According to r²SCAN-D4//ωB97X-D3(BJ), the gas-phase dissociation WFCl4 → WFCl3 + Cl (remark: not checked against measurements) has a bond dissociation energy at 0 K of 3.27 eV.
According to r²SCAN, diffusion of interstitial F in intermetallic TiAl3 (#139) ((001) in-plane diffusion, highest-lying saddle configuration, fluorine neighboured by 3 Al and 1 Ti) has a shortest F-Al distance of 1.84 Å, a shortest F-Ti distance of 2.02 Å, a distance of F from the nearest ideal Al site of 1.51 Å and a length of F's hop of 1.35 Å.
According to r²SCAN-D4//ωB97X-D3(BJ), the gas-phase dissociative electron attachment e⁻ + Sn(OH)(Me-amd) → Sn(OH)⁻ + Me-amd (Me-amd: N,N'-dimethylacetamidinato) (remark: not checked against measurements) has a thermochemical threshold energy at 0 K of 2.39 eV.
According to harmonic transition-state theory on rev-vdW-DF2, the reaction Al(CH3)(Cp)* → Al(CH3)* + (Cp)* on Al-terminated θ-CuAl2(001) (remark: this method missed its lab check on barriers; a bond is so stretched that an adsorbate may be little more than its pieces) has a log10 of the forward rate constant in s⁻¹ (200 °C) of 12.3, a log10 of the forward rate constant in s⁻¹ (300 °C) of 12.3 and a log10 of the forward rate constant in s⁻¹ (400 °C) of 12.3.
According to PBEsol on r²SCAN geometries, a Ru atom occupying a Si lattice site (RuSi) in NiSi (nickel silicide) (#62) (rich conditions defined by equilibrium with the elemental solids or by vacancy formation energies falling to zero, other intermetallic or compound phases disregarded) (remark: not checked against measurements) has a solution energy (Ni-rich, Ru from bulk Ru) of 1.51 eV and a solution energy (Si-rich, Ru from bulk Ru) of 2.69 eV.
At the r²SCAN+rVV10 level, a substrate-free film of 4 cation layers cut parallel to (110) from crystalline GeO2 of the α-PbO2 structure type (Pbcn) (orientation given in the axes of a 4.3 × 5.3 × 4.8 Å cell, both faces clean) (remark: not checked against measurements) shows a mean bond length of O bound to 2 cations (at the surface) of 1.81 Å, a mean Bader charge of O bound to 2 cations (at the surface) of -1.20 e, a mean bond length of O bound to 3 cations (at the surface) of 1.89 Å and a mean Bader charge of O bound to 3 cations (at the surface) of -1.27 e.
At the r²SCAN level, the bound F–vacancy pair, with the vacancy on the Nb site, in intermetallic NbAl3 (#139) (F coordinated by 2 Al, vacancy formation energy included, F from HF releasing H2, removed Nb referenced to elemental Nb) (remark: not checked against measurements) shows a solution energy (without zero-point energy) of 2.54 eV and a solution energy (with zero-point energy) of 2.47 eV.
At the LAK on r²SCAN geometries level, an In atom (neighbours O at 2.02, 2.04, 2.10, 2.17 and 2.39 Å; nearest metal Zn at 2.95 Å; 4.6 Å from the defect) at interstitial H (charge 0; as H on metal; nearest metals In at 1.8 Å, Ga at 3.0 Å, Ga at 3.6 Å, Zn at 3.6 Å and Zn at 4.3 Å) in a-InGaZnO4 at a low density of 4.75 g/cm³ (remark: a learned potential made the glass; the structure isn't a minimum in HSE06; the isotropic part lacks core polarization; this form is never the stable one in HSE06) shows an isotropic ¹¹⁵In hyperfine coupling of -76.7 MHz, a principal ¹¹⁵In hyperfine value (smallest in size) of -67.1 MHz, a principal ¹¹⁵In hyperfine value (middle in size) of -80.8 MHz and a principal ¹¹⁵In hyperfine value (largest in size) of -82.2 MHz.
At the r²SCAN ΔSCF on HSE06 geometries level, a Si atom (bonded to 1 O at 1.70 Å and 2 Si at 2.42 to 2.43 Å; 0.0 Å from the defect's centre; 0.1 Å into the Si from the Si/SiO2 interface at the channel's lower face) at a Si dangling bond (backed by two Si and one O) (charge -1; 0.1 Å into the Si from the Si/SiO2 interface at the channel's lower face) in a stack of Si(001)/SiO2/HfO2 stack (remark: atoms' shifts narrowly missed their lab check; one small model of the interface; the frozen core made Si's shifts 12% too large in test molecules) shows a core-level Si 2p binding-energy shift (relative to the mean line inside the Si without the defect) of -0.50 eV.
At the GGA-PBEsol level, the Re–vacancy pair (ReIr–VIr) in face-centered cubic Ir (most stable configuration on the diffusion path) (remark: a rival form or path lies close; this method missed its lab check) shows a relaxation volume of -5.0 Å³.
According to r²SCAN+rVV10, the reaction Si-O + NH3 → Si-NH2 + H-O of one molecule with one Si-O bond in fluorinated silicate glass (SiOF) containing 7 at.% F (Si36F8O68 cell) (attack on Si bonded to 4 O, cleaving one typical 1.62 Å bond to O that bridges 2 Si at 142°) (remark: not checked against measurements; the glass is a bond-switching model; other bonds change too) has an energy of the molecule beside the bond before it reacts (relative to the free gas and the empty glass) of -0.31 eV.
At the transition-state theory on PBE0-D3(BJ) level, the gas-phase reaction TeH(CF3) → Te + CHF3 (remark: not checked against measurements; the products need a change of spin) shows a log10 of the high-pressure rate constant in s⁻¹ (200 °C) of -9.3, a log10 of the high-pressure rate constant in s⁻¹ (300 °C) of -5.4 and a log10 of the high-pressure rate constant in s⁻¹ (400 °C) of -2.7.
At the RPBE ΔSCF on r²SCAN+rVV10 geometries level, an S atom (in C2H5S; bonded to C, and to 3 Rh of the surface) of reacted EtSH (split into C2H5S (on Rh) and H (on Rh)) on bare Rh(111) (coverage 1.01 per nm²) (remark: its lab check passed, but had no case like this; other products may be lower) shows a core-level S 2p3/2 binding energy (from the Fermi level, calibrated to one measured line) of 162.92 eV.
At the r²SCAN+rVV10 on rescaled rev-vdW-DF2 geometries level, N in place of one Si atom in the top plane of the Si/Ti-terminated C54-TiSi2(131) surface (unit cell with a < b < c, N leaves the site during geometry optimization) (remark: the same calculation in rev-vdW-DF2 missed its lab check on pure metals; metastable, as a structure with a displaced host atom lies lower) shows a substitution energy (N taken from gaseous NH3 minus 3/2 H2, Si returned to solid Si) of 0.87 eV and a segregation energy (from the like site 4.6 Å deep, negative if this site is favored) of -1.86 eV.
According to HSE06//r²SCAN+rVV10, the reaction 1/2 O2(g) → O(surface) on O/Ge(100), coverage 6.3 O nm⁻², adsorbed on the clean p(2×2) buckled-dimer reconstruction (1.28 nm² surface cell) (remark: r2SCAN+rVV10 missed its lab check on metals; a rebuilt layer, which a real surface needn't reach) has a mean reaction energy (from zero up to this coverage) of -2.60 eV and a mean reaction energy (from 3.1 per nm² up to this coverage) of -2.75 eV.
At the RPBE level, a C dangling bond (three Si back bonds) near the interface of SiO2 with the polar faces of 4H-SiC (0.8 Å into the 4H-SiC from interface 2, the C face, (000-1), of 4H-SiC against SiO2, total charge 0, reaction: C-H + H2O → C-OH + H2) (remark: one path at one site in one model; not checked against measurements) shows an energy of the initial state relative to the neutral passivated site alone and H2O in the gas of 1.83 eV, an energy of the transition state relative to the neutral passivated site alone and H2O in the gas of 5.66 eV and an energy of the final state relative to the neutral passivated site alone and H2O in the gas of 3.94 eV.
According to LAK on r²SCAN geometries, a Zn atom (neighbours O at 1.90, 1.93, 1.99 and 2.00 Å; nearest metal Zn at 2.74 Å; 4.1 Å from the defect) at an O vacancy holding one H (charge 0; as H on metal; the missing O was bonded to 1 Ga and 3 Zn; nearest metals Ga at 1.7 Å, Zn at 2.0 Å, Zn at 2.0 Å, Zn at 2.2 Å and Zn at 3.1 Å) in amorphous ternary oxide containing gallium and zinc in a mole ratio of 1 to 5 (remark: not checked against measurements; a learned potential made the glass; the isotropic part lacks core polarization; this form is never the stable one in HSE06) has an isotropic ⁶⁷Zn hyperfine coupling of 11.2 MHz, a principal ⁶⁷Zn hyperfine value (smallest in size) of 10.3 MHz, a principal ⁶⁷Zn hyperfine value (middle in size) of 10.6 MHz and a principal ⁶⁷Zn hyperfine value (largest in size) of 12.6 MHz.
At the HSE06 ΔSCF on r²SCAN+rVV10 geometries level, a C atom (in C8H11O2Si; bonded to H and 2 C; one of 5 alike) of reacted SiPh(OMe)3 (split into C8H11O2Si (on O) and CH3O (on Si)) on dried a-SiO2 slab with a free OH coverage of 1.4 nm⁻² and strained Si exposed at the surface (0.69 nm⁻² coverage) (remark: not checked against measurements; one small patch, and a learned potential made the glass; the surface is metastable, as it has a lower form; other products may be lower) shows a core-level C 1s binding-energy shift (relative to C bonded to H and 2 C in gaseous SiPh(OMe)3, 1.39 and 1.39 Å from its heavy neighbours) of -0.60 eV.
According to transition-state theory on rev-vdW-DF2//r²SCAN+rVV10, the reaction SiH4(g) + Cl* → H* + SiH3Cl(g) (exchange with a surface group; the two bonds swap partners) at a surface Ge atom next to Si on chlorine-covered silicon (001) 2×1 surface (2.36 nm² surface cell) (remark: not checked against measurements; other bonds change too) has a log10 of the rate of crossing the barrier in s⁻¹ (from the gas at 1 Torr, per free site, 400 °C) of -6.2, a log10 of the rate of crossing the barrier in s⁻¹ (from the gas at 1 Torr, per free site, 600 °C) of -4.0, a log10 of the rate of crossing the barrier in s⁻¹ (from the gas at 1 Torr, per free site, 800 °C) of -2.7 and a log10 of the rate of crossing the barrier in s⁻¹ (from the gas at 1 Torr, per free site, 1000 °C) of -1.7.
At the r²SCAN level, an O interstitial defect (O_{i}) in Hf2Si (hafnium silicide) (#140) shows a relaxation volume (192-site supercell) of 8.6 Å³ and a distance from the defect atom to the nearest Hf atom of 2.05 Å.
According to HSE, the C–H complex (C_{i}–H_{i}) in 4H-SiC (lowest-energy configuration for each charge state) (remark: not checked against measurements) has a relaxation volume (charge -1, Fermi level at the valence band top) of 13.4 Å³, a relaxation volume (charge -1, Fermi level at the conduction band bottom) of 13.1 Å³, a slope of the formation energy with tensile biaxial strain in the (001) plane (charge -1, Fermi level at the valence band top) of -435 meV/%, a slope of the formation energy with tensile strain under uniaxial stress along [100] (charge -1, Fermi level at the valence band top, minimum over orientations) of -208 meV/% and a slope of the formation energy with tensile strain under uniaxial stress along [100] (charge -1, Fermi level at the valence band top, maximum over orientations) of -128 meV/%.
At the scalar-relativistic r²SCAN level, an isolated neutral Li–Pb atom pair (lowest-energy electronic solution found) shows a highest occupied orbital energy (0.125 Å apart) of -6.17 eV, a highest occupied orbital energy (0.15 Å apart) of -6.09 eV, a highest occupied orbital energy (0.2 Å apart) of -6.05 eV, a highest occupied orbital energy (0.25 Å apart) of -5.98 eV, a highest occupied orbital energy (0.3 Å apart) of -5.79 eV and a highest occupied orbital energy (0.35 Å apart) of -5.61 eV.
At the transition-state theory on r²SCAN-D4//PBE0-D3(BJ) level, the gas-phase reaction BH2(NEt2) → BH3 + EtN=CHMe (remark: not checked against measurements; the saddle lies below the separated products) shows a log10 of the high-pressure rate constant in s⁻¹ (200 °C) of -8.0, a log10 of the high-pressure rate constant in s⁻¹ (300 °C) of -4.2 and a log10 of the high-pressure rate constant in s⁻¹ (400 °C) of -1.5.
According to r²SCAN-D4//ωB97X-D3(BJ), gaseous Si(OH)3 (name: trihydroxosilicon) (remark: not checked against measurements) has a vertical ionization energy of 8.23 eV, an adiabatic ionization energy of 6.85 eV, a vertical electron affinity of 0.45 eV, an adiabatic electron affinity of 1.10 eV and an anion vertical detachment energy of 1.93 eV.